DFT results

formula  symmetry  case  functional  ⟨v_F⟩ [10⁵ m/s]  total energy per atom referenced to zero strain [meV atom⁻¹]  ⟨σ_∥⟩ (tension positive) [GPa]
D022 VAl3  I4/mmm  +2% biaxial strain in the (001) plane  DFT (PBEsol)  2.103  10.90  5.773